DFT results

Crystal	Symmetry	Functional	Hyperbolic window width [eV]	Mean imaginary part of the interband dielectric function from 800 to 2500 nm
AlZr2Sc3	Cmmm, No. 65	DFT-r2SCAN	0.00	45
Nb3C2As	P63/mmc	DFT-r2SCAN	0.00	52
Sr2Sn3	P4/mbm	DFT-r2SCAN	0.00	24
Ga3Zn4Ba2Ge	P-4m2, No. 115	DFT-r2SCAN	0.00	29